[r2SCAN+rVV10] clean (110) surface of RuAl, Cl atom (in ClGa; bonded to Ga) of reacted GaCl3 (split into ClGa (on Ru) and 2 × Cl (on Al and Ru)), coverage 1.00 per nm² (remark: other products may be lower): bond length Cl-Ga = 2.13 Å, height above the adsorbate-free surface's top heavy atom = 4.1 Å
[PBEsol on r2SCAN geometries] W2C (space group P-31m), Cu migration by the interstitial mechanism (remark: not checked against measurements): migration barrier (within the (001) plane) = 1.94 eV, upper bound on the migration barrier (in all three dimensions) = 3.13 eV, solution energy at the highest saddle (against bulk Cu) = 5.22 eV
[RPBE] CsCl-type NiAl Σ13 (510)[001] symmetric tilt grain boundary (remark: not checked against measurements): grain boundary energy = 0.951 J/m²
[r2SCAN on r2SCAN+rVV10 geometries] gaseous dibromosilane (SiH2Br2), Si atom (bonded to 2 H and 2 Br), isolated molecule: Bader charge of Si (ground state) = 2.62 e, Bader charge of Si (with the core hole, counting its charge) = 1.55 e